Computed values

compound, system, method, remark, result
amorphous In-Ga-Zn oxide (In:Ga:Zn = 3:1:2), "random O atom, defect-free", r2SCAN with half a core hole, such values missed their lab check; a learned potential made the glass, "photon energy at which the O K-edge absorption cross-section rises to 0.25 Mb (mean of 56 sites, 1 eV broadening, calibrated on the experimental ZnO peak) 531.69 eV; minimum O K-edge absorption onset over 56 sites (cross-section threshold 0.25 Mb, 1 eV broadening, calibrated to the measured ZnO peak) 530.67 eV; max E_onset of the O K edge (56 sites, σ_abs = 0.25 Mb, broadening 1 eV, aligned to exp. ZnO peak) 533.14 eV; SD (1σ) of the O K-edge XANES onset energy over 56 sites 0.52 eV; O K-edge absorption onset averaged over the 3 sites bonded to 2 In and 1 Ga (0.25 Mb threshold, 1 eV broadening, calibrated to the measured ZnO peak) 531.63 eV; 4-site average of the K-shell photoabsorption threshold E_th of O in a coordination environment of 2 In, 1 Ga and 1 Zn (0.25 Mb crossing, 1 eV smearing, calibrated to the experimental ZnO peak position) 531.99 eV"
interstitial H in amorphous In-Ga oxide (In:Ga = 1:2), 180-atom sample no. 2, HSE06 (relaxed in HSE06) + transition-state theory with r2SCAN prefactors, "a learned potential made the glass; the activation energy is too high, to judge by measurements", "E_a(D) of the defect (q = +1, 100–400 °C) 1.10 eV; log10 D_0 (cm²/s), q = +1, 100–400 °C -2.0"